- bare Ir(111), surface Ir atom (bonded to 9 Ir, and to Cl of the adsorbate; 0.1 Å above the adsorbate-free surface's top heavy atom; one of 2 alike) beside intact adsorbed ZrCl4, coverage 0.98 per nm²: r2SCAN on r2SCAN+rVV10 geometries Ir Bader charge (ground state) 0.05 e, Bader charge on core-ionised Ir, counting the hole's positive charge -0.10 e